DFT results

## GaCr3B4 (Pmmm)
revTPSS results
mean atomic volume: 8.6 Å³ per atom

## bismuth niobate (P-4m2)
vdW-DF-C09 results
orientationally averaged effective hole mass (harmonic average): 0.659 m_0

## Al2NP (P3m1)
PBEsol results
density: 2.747 g/cm3
mean nearest-neighbour distance: 2.050 Å
lattice parameter along the a axis: 3.483 Å
length of lattice vector c: 17.08 Å
mean first-shell distance at the Al site: 2.131 Å

## Al2AsSb (P3m1)
PBEsol results
elastic constant C33: 126.5 GPa
elastic constant C44: 25.69 GPa

## HgZnS2 (R3m), -1.6% biaxial strain in the (11-20) plane
CHGNet 0.3.0 (machine-learned potential) results
strain energy per atom: 1.900 meV/atom
⟨σ_∥⟩ (tension positive): -0.778 GPa

## Pt (Fm-3m)
PW91 results
DOS near E_F (about ±0.2 eV): 1.901 states/eV per atom
Fermi velocity averaged over the Fermi surface: 3.985 10⁵ m/s

## Mo3NbTa (R3m), under uniaxial strain of +3.6% in the [1-100] direction
PET-OMat-S (machine-learned potential) results
mean atomic volume: 16.9 Å³ per atom

## ZrGe2O6 (C222), in the unit cell of TiGe2O6
PBE results
remark: doubtful
orientationally averaged effective hole mass (harmonic average): 2.538 m_0

## zinc sulfate (F-43m)
PBEsol results
bulk modulus K: 77 GPa

## TiZrSe4, atomically thin sheet, in-plane strain: -1%, biaxial
HSEsol results
theoretical E_gap: 0.00 eV

## LiNbO3 (C2/m)
MACE-MPA-0 (machine-learned potential) results
energy difference ΔE with respect to the R-3c phase: 12.46 meV/atom

## CuNi3 (Cmmm)
PBE results
net magnetic moment μ: 0.39 Bohr magnetons per atom

## Sn2Rb2H5Br (P4/mmm), in the unit cell of Rb2Pb2H5Br
PBE results
mean nearest-neighbour distance: 2.509 Å
mean Sn-site bond distance (CN = 5): 2.285 Å

## InOCl, sheet
optB86b-vdW results
theoretical E_gap: 2.78 eV

## Al8Cu3Pt2Co3 (Pmm2), (001)-plane biaxial strain: +2.4%
SevenNet-0 (machine-learned potential) results
strain energy per atom: 2.579 meV/atom
⟨σ_∥⟩ (tension positive): 1.168 GPa

## BaPb3S2Se2 (R-3m)
PET-OMAD-S (machine-learned potential) results
remark: without LO-TO splitting
top zone-centre optical mode: 208 cm-1

## GeSi3C4 (P3m1), uniaxial ε_[0001] = +1.5%, ε_⊥ = 0
WC results
theoretical smallest valence-to-conduction band gap at the same k-point: 3.214 eV

## NbTaFe2O8 (Imm2)
r2SCAN results
highest spin magnetic moment among all atomic sites: 4.110 μ_B

## TiZrSr2O6 (I4/m), (110)-plane biaxial strain: +1.5%
PBE results
remark: doubtful
electron band mass: 0.83 m_0

## Sn2CO2 (I-4m2)
LDA+U results
mean atomic volume: 14.1 Å³ per atom

## PbGeCSi (R3m), 16 GPa
revPBE results
mean atomic volume: 16.4 Å³ per atom

## CuPt-ordered AlGaAs2
HSE06@PBE results
theoretical E_gap: 1.36 eV

## In4Cu (I4/mmm)
SevenNet-l3i5 (machine-learned potential) results
remark: without LO-TO splitting
top zone-centre optical mode: 114 cm-1

## Na4Cl3Br (I4/mmm), (100)-plane biaxial strain: +0.75%
PBE results
remark: without LO-TO splitting
top zone-centre optical mode: 187 cm-1

## SnSi7C4Ge4 (P3m1), 10 GPa
GFN1-xTB (tight binding) results
remark: doubtful: the cells may differ in a second way, such as a distortion that only some of them made, so their differences needn't come from the stated change
DOS near E_F (about ±0.4 eV): 0.265 states/eV per atom

## K2BrI (P4/mmm), under +2.25% shear between [100] and [001]
PBE results
minimum optical phonon frequency ω_min at the Γ point (imaginary modes negative): 26.18 cm-1
average ε_∞: 3.026

## Ba2SmCu3O7 (Pmmm), -2% biaxial strain in the (001) plane
PET-OMat-S (machine-learned potential) results
strain energy per atom: 9.723 meV/atom
⟨σ_∥⟩ (tension positive): -5.772 GPa

## Al3BN4 (P3m1), 2 GPa
LDA results
lattice parameter along the a axis: 2.954 Å
length of lattice vector c: 9.554 Å
density: 3.399 g/cm3
mean nearest-neighbour distance: 1.740 Å
distance from boron to the closest atom in its first coordination shell: 1.505 Å
longest B–neighbour distance in the first coordination sphere: 1.505 Å

## Ni4PdCo2 (R-3m), (0001)-plane biaxial strain: +1.2%
PBE results
ε_zz (z normal to the (0001) plane): -0.752 %

## Sn3TiS7Se (P3m1), under uniaxial strain of -4.5% in the [11-20] direction
rev-vdW-DF2 results
length of lattice vector c: 23.86 Å
density: 4.442 g/cm3
mean nearest-neighbour distance: 2.532 Å
distance from titanium to the closest atom in its first coordination shell: 2.422 Å
longest Ti–neighbour distance in the first coordination sphere: 2.557 Å
mean transverse normal strain: 1.071 %

## hexagonal La2O3 (P-3m1), +2.25% shear strain between [1-100] and [11-20]
PBEsol results
strain energy per atom: 1.086 meV/atom
shear stress τ: 0.967 GPa

## Zn4SeS3 (P-43m)
PBEsol results
mean atomic volume: 20.0 Å³ per atom